m-HfO2, F(O)-Sc(Hf) complex, charge -1, spin 1/2, on the O site with 3 Hf at a mean 2.08 Å, about C1 symmetry, nucleus: Hf with 7 O at 2.04 to 2.26 Å, 5.67 Å from the atom with the most spin by r²SCAN on HSE06 geometries (remark: hardly checked against measurements for such a metal; the orbital term is left out, and may be large; the isotropic part lacks core polarization) -> isotropic component of the ¹⁷⁷Hf hyperfine tensor 16.0 MHz, ¹⁷⁷Hf anisotropic hyperfine parameter b (A∥ = a + 2b) -0.43 MHz